Computed values

With r²SCAN, we obtain for N_O in amorphous Ga-Zn oxide (Ga:Zn = 1:5) (charge 0, with N bonded to Zn at 1.87 Å, Zn at 2.10 Å, Zn at 2.11 Å, Zn at 2.13 Å) (remark: a learned potential made the glass) a Bader charge of that N of -1.12 e.

Calculations on the N_O defect in a-In-Ga-Zn-O with a cation ratio of In:Ga:Zn = 3:1:2 (charge 0, with N bonded to In at 2.08 Å, In at 2.09 Å, In at 2.12 Å) with r²SCAN (remark: a learned potential made the glass) yield a Bader charge of that N of -1.08 e.

Calculations on the N_O defect in a-In-Ga-Zn-O with a cation ratio of In:Ga:Zn = 2:1:1 (charge 0, with N bonded to Ga at 1.90 Å, Ga at 1.91 Å, Ga at 1.96 Å, Zn at 2.39 Å) with r²SCAN (remark: a learned potential made the glass) yield a Bader charge of that N of -1.24 e.

With r²SCAN, we obtain for N_O in amorphous In-Zn oxide (In:Zn = 1:2) (charge 0, with N bonded to Zn at 1.88 Å, Zn at 1.89 Å, Zn at 1.92 Å) (remark: a learned potential made the glass) a Bader charge of that N of -1.14 e.